First-principles data

Calculations on VCrB7C (Pm) with WC yield a heat of formation of -0.27 eV/atom.